DFT results

With r2SCAN meta-GGA, we obtain for F replacing O neighboring N replacing O (F_O–N_O) in alpha-tin monoxide [No. 129] (charge 0) (remark: such values missed their lab check, which had only other elements) a ΔEB(Sn 3d) relative to the perfect crystal (initial state, mean of 2 atoms 1.9 Å from the defect centre) of -0.06 eV, a ΔEB(Sn 3d) relative to the perfect crystal (initial state, mean of 2 atoms 3.2 Å from the defect centre) of -0.19 eV and a ΔEB(Sn 3d) relative to the perfect crystal (initial state, mean of 2 atoms 3.3 Å from the defect centre) of 0.22 eV. With LAK on r²SCAN geometries, we obtain for an In atom (bonded to 5 O; 2.51 Å from the defect) (the higher in coupling of 2 such) at interstitial H (charge -1; as H on metal; nearest metals In at 1.9 Å, In at 2.5 Å, In at 2.5 Å, Zn at 2.5 Å and Ga at 2.7 Å) in amorphous oxide with a metal composition of In:Ga:Zn = 2:1:3 (remark: such values missed their lab check, which had only other elements; a learned potential made the glass; usually not the lowest form at this charge) a ¹¹⁵In nuclear quadrupole coupling constant (C_Q) of 174 MHz. With r2SCAN meta-GGA, we obtain for C on O's site next to Sr on Hf's site in HfO2 [Pca21] (in its lowest form at each charge) (remark: the supercell may bias an open shell's anisotropy; not checked against measurements) a strain derivative of the defect formation energy, dE_f/dε, for biaxial tension in the (001) plane, q = -1, EF at the VBM of -245 meV/% and a dE^f/dε under [100] uniaxial tension, charge state -1, EF = EV of -80 meV/%. With DD-PBE0 on HSE06 geometries, we obtain for C on Si's site next to Mg on Si's site in β-Si3N4 [P63/m] (charge -1, spin 1/2, about C1 symmetry, nucleus: Si with 4 N at 1.68 to 1.75 Å, 3.25 Å from the atom with the most spin) (remark: the isotropic part lacks core polarization) an isotropic part of the ²⁹Si hyperfine tensor of 12.4 MHz and an axial spin-dipolar term b of the ²⁹Si A-tensor (A∥ = a_iso + 2b) of -0.65 MHz. With RPBE on r²SCAN geometries, we obtain for K migration by the vacancy mechanism in Mo3Al [Pm-3n] (on Mo's site, paired with a vacancy of Mo, rich limits set by the pure elements or spontaneous vacancies, ignoring other compounds) (remark: the same calculation in r2SCAN missed its lab check; diffusion in real samples may be far faster) a Mo-rich activation energy for diffusion via equilibrium vacancies of 4.97 eV and an Al-rich activation energy for diffusion via equilibrium vacancies of 4.67 eV. Calculations on In migration by the vacancy mechanism in V2N [P-31m] (on V's site, paired with a vacancy of V) with optB86b-vdW on r²SCAN geometries (remark: not checked against measurements; activation energies built on it missed their lab check) yield a diffusion barrier along [001] of 3.14 eV, an upper limit on the migration energy for diffusion in all three dimensions of 3.16 eV and a highest transition-state energy among the impurity hops, referenced to the ground-state impurity–vacancy complex of 3.11 eV. With DFT (PBEsol), we obtain for diffusion of the Si vacancy along the coincidence interface of tetragonal MoSi2(110) with bcc Ta(110) (matched at 3:7 surface cells, rotated by 24.7°, Ta strained by 1.4% and -3.1%) (remark: the same calculation in r2SCAN missed its lab check; an idealized interface) a ΔE_seg (reference: same defect in bulk MoSi2, negative = segregation favored) of -0.14 eV. With RPBE//r²SCAN+rVV10, we obtain for the reaction CH3* + H* → CH4(g) (recombinative desorption) at two bonded surface atoms (Ga-CH3 and N-H) on otherwise adsorbate-free GaN(10-10) slab with an applied in-plane strain of −1.5% (1.28 nm² cell) (remark: r2SCAN+rVV10 missed its lab check on barriers) a reaction barrier of 2.39 eV and an activation energy of the reverse reaction starting from the adsorbed products of 1.15 eV. Calculations on a Ga atom (bonded to 4 O at 1.80 to 1.89 Å) (the lower in coupling of 2 such) in amorphous Ga-Zn oxide (Ga:Zn = 1:5) (defect-free, quenched sample 3) with HSE06 on r²SCAN geometries (remark: such values missed their lab check; a learned potential made the glass) yield a C_Q (e²qQ/h) of ⁷¹Ga of -15.3 MHz. With DFT (PBEsol), we obtain for non-polar orthorhombic (Pbcn) HfO2 with N on 1.56% of the anion sites and F on 1.56% of the anion sites (stress-free, Hf32O62NF cell) (remark: not checked against measurements) a calculated energy band gap (counting any defect levels) of 4.02 eV. With r2SCAN meta-GGA, we obtain for F on a lattice site (F_C) in C (carbon) [No. 227] (charge -2, C1 symmetry) a d(F–C) at the defect of 1.305 angstrom and a net spin magnetic moment of 1 μ_B. Calculations on Mo replacing Si (Mo_Si) in 4H-silicon carbide (4H polytype, charge -1, spin 3/2, on the quasi-cubic site of Si, about Cs symmetry, nucleus: Si with 4 C at 1.85 to 1.91 Å, 3.16 Å from the atom with the most spin, mean of 2 alike) with HSE06 hybrid DFT (remark: the isotropic part lacks core polarization) yield a ²⁹Si HFC Axx (principal value of smallest magnitude) of -14.2 MHz, an intermediate-magnitude principal value of the ²⁹Si hyperfine tensor of -14.8 MHz and a largest-magnitude principal component of A(²⁹Si) of -16.8 MHz. Calculations on self-trapped holes (a peroxide at charge +2) in amorphous In-Ga-Zn oxide (In:Ga:Zn = 1:4:1) (Fermi level at the conduction band minimum, against the perfect film) with HSE06 (relaxed in HSE06) (remark: a learned potential made the glass; not checked against measurements, and a related check on crystals missed) yield a standard deviation of formation energies over sites, Fermi level at the valence band edge, charge state +2 of 0.46 eV. With HSE06 on r²SCAN geometries, we obtain for a single interstitial Ni atom in a-ZrSiO4 (mean over cells' lowest sites) (remark: not checked against measurements; a learned potential made the glass; charge or spin leaves the guest in some cells; an electronic state is unsure; this method may prefer other sites) a triple donor level (3+/2+) above Ev of 0.42 eV. Calculations on Au on a lattice site neighboring an O interstitial defect (Au_Si–O_i) in silicon-I (in its lowest form at each charge) with HSE06 hybrid DFT yield a relaxation volume at charge +1, Fermi level at the top of the valence band of 13.5 Å3, a relaxation volume in charge state +1 with the Fermi level at the conduction band minimum of 10.7 Å3, a lowest (most negative or least positive) strain derivative of the formation energy among defect orientations, (001) biaxial tension, charge state +1, Fermi level at the valence band maximum of -186 meV/%, a biaxial strain coefficient of the defect formation energy ((001) plane, tensile positive), highest value over all orientations, charge state +1, Fermi energy at the valence-band edge of 59 meV/%, a strain derivative of the defect formation energy for uniaxial stress along [110] (tensile strain positive), charge state +1, EF at the VBM, minimum over defect orientations of -151 meV/% and a formation energy change per unit tensile strain under [110] uniaxial stress, highest value over orientations, q = +1, EF at the valence band maximum of 72 meV/%. With r²SCAN+rVV10//rev-vdW-DF2, we obtain for atomic Co adsorbed on Co/Si-terminated CoSi(100) precovered with 12.8 Si per nm² (1.17 nm² cell) (remark: the same calculation in rev-vdW-DF2 missed its lab check on clean surfaces; the surface itself rearranges; the slab's lower magnetic state isn't used) a formation energy against Co(s) of -0.11 eV. With LAK with a full core hole on r²SCAN geometries, we obtain for an O atom (neighbours In at 2.03 Å (which has 5 O), In at 2.13 Å (5 O), In at 2.20 Å (6 O); 2.76 Å from the defect) at an O vacancy (charge +2; the missing O was bonded to 1 In and 1 Ga; nearest metals In at 2.3 Å, Zn at 2.9 Å, Ga at 3.1 Å, In at 3.2 Å and In at 3.3 Å) in amorphous InGaZnO4 (cooled at 3 K/ps) (1 eV broadening, energy scale calibrated to ZnO's measured peak) (remark: not checked against measurements; a learned potential made the glass; includes a lasting rearrangement of the glass) an absolute height of the 1st of 5 peaks in the oxygen K-edge absorption spectrum of 0.37 Mb, a σ_abs at O K-edge peak 2 of 5 of 0.79 Mb, an oxygen K-edge X-ray absorption cross section at peak 3 of 5 of 0.69 Mb, a σ_peak (O K-edge, peak 4 of 5) of 0.69 Mb and a σ_peak (O K-edge, peak 5 of 5) of 0.40 Mb. Calculations on a C atom (in C3H6O2; bonded to 3 H and C) of reacted EtCOOH (turned into C4H9O2 (with CH3 from the slab, on Si)) on amorphous SiO2 terminated with 2.1 OSiMe3 and 2.1 OH per nm² (coverage 0.69 per nm²) with r²SCAN ΔSCF on r²SCAN+rVV10 geometries (remark: not checked against measurements; one small patch, and a learned potential made the glass; the surface is metastable, as it has a lower form; other products may be lower) yield a C 1s XPS binding-energy shift relative to C bonded to 3 H and C in propionic acid vapor of -1.22 eV, an initial-state part of the C 1s shift (relative to C bonded to 3 H and C in gaseous EtCOOH) of -0.40 eV and a final-state (screening) part of the C 1s shift (relative to C bonded to 3 H and C in gaseous EtCOOH) of -0.82 eV. Calculations on F at the Σ5 (310)[001] symmetric tilt grain boundary in fcc Al (substituting for Al, 0.99 solute atoms per nm²) with LAK + Landauer transport (remark: the same calculation in r2SCAN missed its lab check on pure metals' clean boundaries; may not be converged) yield an impurity-induced excess boundary resistance (resistance × area) of 0.076 fΩ m², a specific resistance (resistance × area) of 0.427 fΩ m², a mean electron reflection probability of 37.6 % and an area-normalized Landauer conductance of 0.8804 ×10¹⁵ S/m². With r²SCAN-D4//ωB97X-D3(BJ), we obtain for SiF4 + SiH2Cl2 → SiHCl2SiF3 + HF (silylation, gas phase) (remark: not checked against measurements) a ΔH of reaction at 298 K of 168.3 kJ mol⁻¹. With r2SCAN meta-GGA, we obtain for the 11 non-hydroxyl O atoms (those within 4 Å of the defect) at interstitial H (charge +1; as a hydroxyl; nearest metals Zn at 2.2 Å, Zn at 2.5 Å, In at 2.7 Å, In at 2.8 Å and Zn at 2.8 Å) in amorphous InZnO_x (In/Zn = 1/3) (remark: not checked against measurements; a learned potential made the glass; without the cell's charged background, about 0.2 eV higher per unit of positive charge) an average defect-induced change in the initial-state O 1s binding energy of the same atoms of 0.13 eV. Calculations on an O atom (bonded to 3 In and 1 Zn; 2.87 Å from the defect) at interstitial H (charge -1; as a hydroxyl; nearest metals In at 2.6 Å, In at 2.7 Å, In at 2.7 Å, In at 2.8 Å and In at 2.9 Å) in amorphous oxide with a metal composition of In:Ga:Zn = 2:3:1 with r2SCAN meta-GGA (remark: not checked against measurements; a learned potential made the glass; it may ionize in a larger cell; metals trap two of the electrons, and in HSE06 such forms are almost never as stable as charge +1; includes a lasting rearrangement of the glass; without the cell's charged background, about 0.2 eV higher per unit of positive charge; with the core hole its sign may differ) yield an O 1s binding energy shift in the initial-state approximation, relative to the O mean in the pristine film of 0.19 eV and an initial-state chemical shift of the O 1s XPS binding energy from the same atom's defect-free value of 0.13 eV. Calculations on a Cl atom (in BCl2; bonded to B) of reacted BCl3 (split into BCl2 (on Ga and O) and Cl (on Ga)) on clean (010) surface of β-Ga2O3 (coverage 0.73 per nm²) with PBEsol ΔSCF on r²SCAN+rVV10 geometries (remark: its lab check passed, but had no case like this; the surface is metastable, as it has a lower form; other products may be lower) yield a Cl 2p3/2 core ionization energy (relative to the vacuum level of the surface with no adsorbate, calibrated using one experimental peak) of 205.26 eV. Calculations on Ni(tmeda)Cl2 adsorbed on Al-terminated NiAl(100) (tmeda: tetramethylethylenediamine) with rev-vdW-DF2 (remark: this method missed its lab check; some starts fell apart, so it may be short-lived) yield an adsorption energy (negative values indicate binding) of -5.21 eV and a formation energy E_f with respect to solid nickel and gaseous CH4, NH3, HCl and H2 of -0.11 eV.